- clean monoclinic HfO2(001) surface, Cl atom (in Cl3Si; bonded to Si; one of 2 alike) of reacted SiCl4 (split into Cl3Si (on Hf and O) and Cl (on Hf)), adsorbate coverage of 0.95 per nm²: HSE06 ΔSCF on r2SCAN+rVV10 geometries (remark: its lab check passed, but had no case like this; the surface is metastable, as it has a lower form; includes a rearrangement of the slab; other products may be lower) core-level Cl 2p3/2 binding energy (from the vacuum level of the adsorbate-free surface, calibrated to one measured line) 206.04 eV
- clean (111) surface of iridium, Cl atom (bonded to W, and to Ir of the surface; Cl-W 2.55 Å, Cl-surface Ir 2.40 Å; one of 2 alike) of intact adsorbed WCl5, adsorbate coverage of 0.98 per nm²: RPBE ΔSCF on r2SCAN+rVV10 geometries (remark: its lab check passed, but had no case like this) core-level Cl 2p3/2 binding energy (from the Fermi level, calibrated to one measured line) 198.24 eV
- clean (100) surface of copper, Cl atom (bonded to B, and to Cu of the surface; one of 2 alike) of intact adsorbed BCl3, adsorbate coverage of 0.99 per nm²: RPBE ΔSCF on r2SCAN+rVV10 geometries (remark: its lab check passed, but had no case like this) core-level Cl 2p3/2 binding energy (from the Fermi level, calibrated to one measured line) 199.23 eV
- bare monoclinic ZrO2(-111), Cl atom (bonded to Mo; Cl-Mo 2.29 Å) of intact adsorbed MoOCl4, coverage 0.75 per nm²: PBEsol ΔSCF on r2SCAN+rVV10 geometries (remark: its lab check passed, but had no case like this; partly dissociated, with a bond stretched by over 18%; less sure, as electrons probably drifted into a level that the hole pulls down) core-level Cl 2p3/2 binding energy (from the vacuum level of the adsorbate-free surface, calibrated to one measured line) 203.62 eV
- clean (0001) surface of hexagonal La2O3, Cl atom (bonded to Si, and to La of the surface) of intact adsorbed SiMe3Cl, adsorbate coverage of 0.83 per nm²: r2SCAN ΔSCF on r2SCAN+rVV10 geometries (remark: its lab check passed, but had no case like this; at best metastable, as a reacted form is lower; a little less sure, as it converged slowly) core-level Cl 2p3/2 binding energy (from the vacuum level of the adsorbate-free surface, calibrated to one measured line) 204.78 eV